P-4m2 phase of Si₃Ge with aluminum substituted for 0.694% of its silicon atoms (2.5×10²⁰ dopants per cm³), ordered alloy, periodic array of neutral dopants, site beside 2 Si and 2 Ge, at the undoped r2SCAN lattice, site symmetry mm2, no spin-orbit coupling
functional: r2SCAN
remark: not checked against measurements; another form is close in energy, and other methods may prefer it
doped-to-undoped band velocity ratio at the Fermi surface, corrected for supercell band folding: 0.98
Fermi-surface spectral weight of the unfolded band: 94 %
Al character of the band at the Fermi surface: 1.3 %
pre-doping band weight on the replaced atom at EF: 0.5 %

SnO2 (P42/mnm) with Ti on 4.17% of the Sn sites (1.1×10²¹ cm⁻³), periodic array of neutral dopants, at the undoped r2SCAN lattice, no spin-orbit coupling
functional: HSE06 on r2SCAN geometries
remark: not checked against measurements
doped-to-undoped conduction band velocity ratio at the filling level for one electron per dopant, corrected for supercell band folding: 0.91
conduction-band spectral weight after unfolding, at the energy one electron per impurity atom would reach: 78 %
titanium admixture in the conduction band at the level reached if each dopant gave one electron: 7.8 %
site-projected conduction-band weight (replaced atom, before doping, at the level reached with one electron per dopant): 2.3 %

B-substituted SiGe (F-43m, 1.56% B occupancy on the Ge site, 3.7×10²⁰ cm⁻³), ordered alloy, periodically repeated neutral dopants, lattice constants fixed at the undoped r2SCAN values, no SOC
functional: r2SCAN
remark: not checked against measurements
doped-to-undoped band velocity ratio at the Fermi surface, corrected for supercell band folding: 0.99
Fermi-surface spectral weight of the unfolded band: 99 %
B character of the band at the Fermi surface: 0.9 %
pre-doping band weight on the replaced atom at EF: 0.9 %

P-doped 2H-MoSe₂ (P63/mmc) with 2.08% of Se sites substituted (6.7×10²⁰ cm⁻³), layered bulk, neutral dopants in a periodic supercell, undoped r2SCAN+rVV10 lattice parameters, without SOC
functional: TASK on r2SCAN+rVV10 geometries
remark: not checked against measurements; the mass is rough, as the band is strongly mixed
doped-to-undoped band velocity ratio at the Fermi surface, corrected for supercell band folding: 0.96

c-Si (Fd-3m) containing 1.5×10²¹ B atoms per cm³ on lattice sites (3.12 at.%), periodically repeated neutral dopants, lattice constants fixed at the undoped r2SCAN values, no SOC
functional: HSE06 on r2SCAN geometries
remark: not checked against measurements
doped-to-undoped band velocity ratio at the Fermi surface, corrected for supercell band folding: 1
Fermi-surface spectral weight of the unfolded band: 99 %
B character of the band at the Fermi surface: 4.0 %
pre-doping band weight on the replaced atom at EF: 3.1 %

3C-SiC (F-43m) with Bi on 3.12% of the C sites (1.5×10²¹ cm⁻³), periodic array of neutral dopants, at the undoped r2SCAN lattice, no spin-orbit coupling
functional: TASK on r2SCAN geometries
remark: not checked against measurements; the mass is rough, as the band is strongly mixed
doped-to-undoped band velocity ratio at the Fermi surface, corrected for supercell band folding: 1.04

4H-SiC (P63mc) with Al on 2.78% of the C sites (1.3×10²¹ cm⁻³), periodic array of neutral dopants, site beside 4 Si (quasi-cubic), at the undoped r2SCAN lattice, site symmetry 3m, no spin-orbit coupling
functional: r2SCAN
remark: not checked against measurements; another form is close in energy, and other methods may prefer it
band velocity relative to the undoped band's (corrected for the array's band folding, valence band, at the level that one hole per dopant would reach): 0.95
spectral weight remaining in the unfolded VB where the Fermi level would lie for one hole per dopant: 75 %
share of the band on Al (valence band, at the level that one hole per dopant would reach): 0.3 %
share of the band on the replaced atom before doping (valence band, at the level that one hole per dopant would reach): 2.0 %

SiGe (F-43m) with Tl on 6.25% of the Si sites (1.5×10²¹ cm⁻³), ordered alloy, periodic array of neutral dopants, at the undoped r2SCAN lattice, no spin-orbit coupling
functional: r2SCAN
remark: not checked against measurements; the mass is rough, as the band is strongly mixed
doped-to-undoped band velocity ratio at the Fermi surface, corrected for supercell band folding: 0.97

SiGe (F-43m) with C on 3.7% of the Si sites (8.7×10²⁰ cm⁻³), ordered alloy, periodic array of neutral dopants, at the undoped r2SCAN lattice, no spin-orbit coupling
functional: TASK on r2SCAN geometries
remark: not checked against measurements
doped-to-undoped conduction band velocity ratio at the filling level for one electron per dopant, corrected for supercell band folding: 0.87
conduction-band spectral weight after unfolding, at the energy one electron per impurity atom would reach: 85 %
carbon admixture in the conduction band at the level reached if each dopant gave one electron: 6.2 %
site-projected conduction-band weight (replaced atom, before doping, at the level reached with one electron per dopant): 1.7 %

ZnO (P63mc) with La on 2.78% of the Zn sites (1.2×10²¹ cm⁻³), periodic array of neutral dopants, at the undoped r2SCAN lattice, no spin-orbit coupling
functional: LAK on r2SCAN geometries
remark: not checked against measurements
doped-to-undoped band velocity ratio at the Fermi surface, corrected for supercell band folding: 0.99
Fermi-surface spectral weight of the unfolded band: 94 %
La character of the band at the Fermi surface: 1.4 %
pre-doping band weight on the replaced atom at EF: 1.2 %

Si-substituted R3m InGaZnO₄ (Ga-site fraction 6.25%, dopant density 7.7×10²⁰ cm⁻³), Ga and Zn on separate crystal planes, periodically arranged neutral dopants, cell fixed to the undoped r2SCAN one, spin-orbit interaction omitted
functional: LAK on r2SCAN geometries
remark: not checked against measurements
doped-to-undoped band velocity ratio at the Fermi surface, corrected for supercell band folding: 1
Fermi-surface spectral weight of the unfolded band: 99 %
Si character of the band at the Fermi surface: 0.5 %
pre-doping band weight on the replaced atom at EF: 1.0 %

Si3Ge (P-4m2) with Sn on 3.12% of the Ge sites (3.8×10²⁰ cm⁻³), ordered alloy, periodic array of neutral dopants, at the undoped r2SCAN lattice, no spin-orbit coupling
functional: TASK on r2SCAN geometries
remark: not checked against measurements
doped-to-undoped conduction band velocity ratio at the filling level for one electron per dopant, corrected for supercell band folding: 1
conduction-band spectral weight after unfolding, at the energy one electron per impurity atom would reach: 100 %
tin admixture in the conduction band at the level reached if each dopant gave one electron: 1.3 %
site-projected conduction-band weight (replaced atom, before doping, at the level reached with one electron per dopant): 1.3 %

V-doped 2H-MoS₂ (P63/mmc) with 4.17% of Mo sites substituted (7.7×10²⁰ cm⁻³), layered bulk, neutral dopants in a periodic supercell, undoped r2SCAN+rVV10 lattice parameters, without SOC
functional: HSE06 on r2SCAN+rVV10 geometries
remark: not checked against measurements
doped-to-undoped band velocity ratio at the Fermi surface, corrected for supercell band folding: 0.99
Fermi-surface spectral weight of the unfolded band: 85 %
V character of the band at the Fermi surface: 9.9 %
pre-doping band weight on the replaced atom at EF: 2.9 %

Nb-doped 2H-MoTe₂ (P63/mmc, 12.5% of Mo sites substituted, 1.6×10²¹ cm⁻³), layered bulk, neutral dopants in a periodic supercell, undoped r2SCAN+rVV10 lattice parameters, without SOC
functional: LAK on r2SCAN+rVV10 geometries
remark: not checked against measurements; the band is ill-defined at some k-points
doped-to-undoped band velocity ratio at the Fermi surface, corrected for supercell band folding: 0.91
Fermi-surface spectral weight of the unfolded band: 73 %
Nb character of the band at the Fermi surface: 11 %
pre-doping band weight on the replaced atom at EF: 10 %

Si-doped SnO₂ (P42/mnm, 2.08% of Sn sites substituted, 5.7×10²⁰ cm⁻³), periodically repeated neutral dopants, lattice constants fixed at the undoped r2SCAN values, no SOC
functional: TASK on r2SCAN geometries
remark: not checked against measurements
doped-to-undoped conduction band velocity ratio at the filling level for one electron per dopant, corrected for supercell band folding: 1
conduction-band spectral weight after unfolding, at the energy one electron per impurity atom would reach: 99 %
silicon admixture in the conduction band at the level reached if each dopant gave one electron: 0.4 %
site-projected conduction-band weight (replaced atom, before doping, at the level reached with one electron per dopant): 1.2 %

InAs (F-43m) with Ge on 1.56% of the As sites (2.8×10²⁰ cm⁻³), periodic array of neutral dopants, at the undoped r2SCAN+rVV10 lattice, no spin-orbit coupling
functional: LAK on r2SCAN geometries
remark: not checked against measurements
doped-to-undoped band velocity ratio at the Fermi surface, corrected for supercell band folding: 0.93
Fermi-surface spectral weight of the unfolded band: 81 %
Ge character of the band at the Fermi surface: 7.2 %
pre-doping band weight on the replaced atom at EF: 1.1 %